Calculated properties

When a regular Si-Si bond with added H and OH near the interface of SiO2 on Si0.75Ge0.25(001) strained to Si (1.6 Å into the Si0.75Ge0.25 from interface 1) is calculated with HISS (remark: one site in one model; a lower structure may be missing; its depth differs with its charge; not checked against measurements), the passivation reaction energy (negative if exothermic) exchanging atoms with H₂ molecules and O₂ molecules at a Fermi level at mid-gap of Si₀.₇₅Ge₀.₂₅ is -2.97 eV and the passivation reaction energy (negative if exothermic) from H2O (Fermi level at mid-gap of Si0.75Ge0.25) is -0.21 eV.